We ran r²SCAN on Sr2AuAl7 (P4mm, #99) and found that its plasma frequency is 3.96 eV, its rms Fermi velocity is 7.01 ×10⁵ m/s, its resistivity times mean free path is 23.5 ×10⁻¹⁶ Ω m², its lowest plasma frequency is 2.00 eV, its highest plasma frequency is 4.64 eV and its resistivity times mean free path along best axis is 17.8 ×10⁻¹⁶ Ω m².

We ran r²SCAN on Sc2HfCo (Pnma, #62) and found that its plasma frequency is 2.08 eV, its rms Fermi velocity is 1.84 ×10⁵ m/s, its resistivity times mean free path is 22.9 ×10⁻¹⁶ Ω m², its lowest plasma frequency is 1.60 eV, its highest plasma frequency is 2.54 eV and its resistivity times mean free path along best axis is 16.3 ×10⁻¹⁶ Ω m².

When MnCoAl2 (P4/mmm, #123) is calculated with r²SCAN, the plasma frequency is 4.77 eV, the rms Fermi velocity is 5.74 ×10⁵ m/s, the resistivity times mean free path is 13.3 ×10⁻¹⁶ Ω m², the lowest plasma frequency is 4.14 eV, the highest plasma frequency is 5.82 eV and the resistivity times mean free path along best axis is 8.87 ×10⁻¹⁶ Ω m².

When CuFeIrS4 (Imma, #74) is calculated with r²SCAN, the plasma frequency is 1.00 eV, the rms Fermi velocity is 1.91 ×10⁵ m/s, the resistivity times mean free path is 107 ×10⁻¹⁶ Ω m², the lowest plasma frequency is 0.40 eV, the highest plasma frequency is 1.48 eV and the resistivity times mean free path along best axis is 55.6 ×10⁻¹⁶ Ω m².

We ran r²SCAN on CuInSn (F-43m, #216) and found that its plasma frequency is 7.72 eV, its rms Fermi velocity is 11.7 ×10⁵ m/s and its resistivity times mean free path is 10.2 ×10⁻¹⁶ Ω m².

We ran r²SCAN on Zr2Zn (I4/mcm, #140) and found that its plasma frequency is 2.81 eV, its rms Fermi velocity is 2.86 ×10⁵ m/s, its resistivity times mean free path is 19.9 ×10⁻¹⁶ Ω m², its lowest plasma frequency is 2.64 eV, its highest plasma frequency is 3.11 eV and its resistivity times mean free path along best axis is 19.5 ×10⁻¹⁶ Ω m².

We ran r²SCAN on Sr2Ir (Fm-3m, #225) and found that its plasma frequency is 3.37 eV, its rms Fermi velocity is 3.60 ×10⁵ m/s and its resistivity times mean free path is 16.4 ×10⁻¹⁶ Ω m².

We ran r²SCAN on Sc2GaSi2 (P4/mbm, #127) and found that its plasma frequency is 3.76 eV, its rms Fermi velocity is 5.77 ×10⁵ m/s, its resistivity times mean free path is 21.0 ×10⁻¹⁶ Ω m², its lowest plasma frequency is 3.37 eV, its highest plasma frequency is 3.95 eV and its resistivity times mean free path along best axis is 20.3 ×10⁻¹⁶ Ω m².

We ran r²SCAN on PdGe2 (Fm-3m, #225) and found that its plasma frequency is 6.90 eV, its rms Fermi velocity is 9.92 ×10⁵ m/s and its resistivity times mean free path is 10.5 ×10⁻¹⁶ Ω m².

We ran r²SCAN on Ca2Rh3Cu (R-3m, #166) and found that its plasma frequency is 3.49 eV, its rms Fermi velocity is 3.49 ×10⁵ m/s, its resistivity times mean free path is 16.3 ×10⁻¹⁶ Ω m², its lowest plasma frequency is 1.33 eV, its highest plasma frequency is 4.17 eV and its resistivity times mean free path along best axis is 11.7 ×10⁻¹⁶ Ω m².

When ScHf2Ni4Si4 (Immm, #71) is calculated with r²SCAN, the plasma frequency is 2.45 eV, the rms Fermi velocity is 2.29 ×10⁵ m/s, the resistivity times mean free path is 23.3 ×10⁻¹⁶ Ω m², the lowest plasma frequency is 1.84 eV, the highest plasma frequency is 2.73 eV and the resistivity times mean free path along best axis is 18.4 ×10⁻¹⁶ Ω m².

We ran r²SCAN on MgTaB4 (P6/mmm, #191) and found that its plasma frequency is 5.79 eV, its rms Fermi velocity is 6.58 ×10⁵ m/s, its resistivity times mean free path is 10.6 ×10⁻¹⁶ Ω m², its lowest plasma frequency is 5.11 eV, its highest plasma frequency is 6.10 eV and its resistivity times mean free path along best axis is 9.49 ×10⁻¹⁶ Ω m².

When YRh2Ga2 (I4/mmm, #139) is calculated with r²SCAN, the plasma frequency is 5.09 eV, the rms Fermi velocity is 6.44 ×10⁵ m/s, the resistivity times mean free path is 13.2 ×10⁻¹⁶ Ω m², the lowest plasma frequency is 4.48 eV, the highest plasma frequency is 6.14 eV and the resistivity times mean free path along best axis is 10.3 ×10⁻¹⁶ Ω m².

When CrMnNi2 (I4/mmm, #139) is calculated with r²SCAN, the plasma frequency is 2.85 eV, the rms Fermi velocity is 2.27 ×10⁵ m/s, the resistivity times mean free path is 20.1 ×10⁻¹⁶ Ω m², the lowest plasma frequency is 1.53 eV, the highest plasma frequency is 3.32 eV and the resistivity times mean free path along best axis is 15.8 ×10⁻¹⁶ Ω m².

We ran r²SCAN on HfRhPtIn (I-4m2) and found that its plasma frequency is 2.27 eV, its rms Fermi velocity is 4.26 ×10⁵ m/s, its resistivity times mean free path is 44.5 ×10⁻¹⁶ Ω m², its lowest plasma frequency is 1.94 eV, its highest plasma frequency is 2.82 eV and its resistivity times mean free path along best axis is 31.1 ×10⁻¹⁶ Ω m².

When BaRhIn3 (Cmmm) is calculated with r²SCAN, the plasma frequency is 3.35 eV, the rms Fermi velocity is 5.07 ×10⁵ m/s, the resistivity times mean free path is 23.8 ×10⁻¹⁶ Ω m², the lowest plasma frequency is 3.02 eV, the highest plasma frequency is 3.86 eV and the resistivity times mean free path along best axis is 18.5 ×10⁻¹⁶ Ω m².